Calculated properties

Task: estimate the PBEsol result for a (110)-oriented MgLaAgIn surface (#216) (7.7 Å thick layer).
Answer: workfunction 3.5 eV